Within r2SCAN, MoGaAl₄ (space group P6₃22, #182) is found to have a quadrupole coupling size (Ga) of 13.5 MHz and a highest NQR line (Ga) of 6.75 MHz.

La₂Ti₃O₉ (space group P-1, #2) was studied in r2SCAN, where its elastic constant (C24) equals -11.1 GPa, its elastic constant (C25) equals 5.0 GPa, its elastic constant (C26) equals -13.6 GPa, its elastic constant (C34) equals -13.2 GPa, its elastic constant (C35) equals -1.6 GPa and its elastic constant (C36) equals -11.2 GPa.

Ca₂RhPt₃Ge₄ (space group P-4m2, #115) was studied in r2SCAN, where its mean Bader charge (Ca) equals 1.45 e, its mean Bader charge (Rh) equals -0.49 e, its mean Bader charge (Pt) equals -1.20 e and its mean Bader charge (Ge) equals 0.30 e.

Cs₂LiNpBr₆ (space group Fm-3m, #225) was studied in r2SCAN+rVV10, where its effective density of valence states at 300 K equals 7.1e+20 per cm³, its distance to the next valence band of its spin equals 0.00 eV and its distance to the valence top of the other spin equals 1.97 eV.

Within r2SCAN, cesium zirconium phosphate (space group R-3c, #167) is found to have a field gradient Vzz (Cs) of -11.2 ×10²¹ V/m², a field gradient's asymmetry (Cs) of 0.00, a quadrupole coupling size (Cs) of 0.930 MHz, a highest NQR line (Cs) of 0.199 MHz, a field gradient Vzz (Zr) of -3.22 ×10²¹ V/m² and a field gradient's asymmetry (Zr) of 0.00.

Within r2SCAN, MnNi₄Zn₇ (space group P-1, #2) is found to have a field gradient Vzz (Mn) of -4.01 ×10²¹ V/m², a field gradient's asymmetry (Mn) of 0.35, a quadrupole coupling size (Mn) of 32.0 MHz and a highest NQR line (Mn) of 9.37 MHz.

Within r2SCAN, calcium molybdate (space group I4₁/amd, #141) is found to have a field gradient Vzz (Ca) of 2.80 ×10²¹ V/m², a field gradient's asymmetry (Ca) of 0.00, a quadrupole coupling size (Ca) of 2.76 MHz, a highest NQR line (Ca) of 0.592 MHz, a field gradient Vzz (Mo) of -5.40 ×10²¹ V/m² and a field gradient's asymmetry (Mo) of 0.00.

TlSmMo2O8 (space group P4/nnc) was studied in r2SCAN, where its electrons per atom (filled shells, Tl 6s) equals 1.9, its band centre from the valence band top (filled shells, Tl 6s) equals -2.42 eV, its electrons per atom (filled shells, Tl 6p) equals 0.4, its band centre from the valence band top (filled shells, Tl 6p) equals -2.61 eV, its electrons per atom (filled shells, Sm 5d) equals 1.1 and its band centre from the valence band top (filled shells, Sm 5d) equals -3.10 eV.

Within r2SCAN+U, Sr₂CoHfO₆ (space group Fm-3m, #225) is found to have an electron density of states mass of 3.1 m_e, an effective density of conduction states at 300 K of 1.3e+20 per cm³, a distance to the next conduction band of its spin of 0.29 eV, a hole mass of 2.0 m_e, a hole density of states mass of 4.3 m_e and an effective density of valence states at 300 K of 2.3e+20 per cm³.

NiIr₅Ga₄ (space group P4/mmm, #123) was studied in r2SCAN, where its permittivity at 633 nm (ε1) equals 2.7 and its permittivity at 633 nm (ε2) equals 22.

CrCo₂ZnC (space group P4/mmm, #123) was studied in r2SCAN, where its energy of formation equals 0.08 eV per atom.

C₁₂H₉FOS₂ (space group P2₁, #4) was studied in r2SCAN+rVV10, where its nearest neighbours (C–H) equals 1.08 Å, its nearest neighbours (C–O) equals 1.24 Å, its nearest neighbours (C–F) equals 1.35 Å, its nearest neighbours (C–C) equals 1.36 Å and its nearest neighbours (C–S) equals 1.72 Å.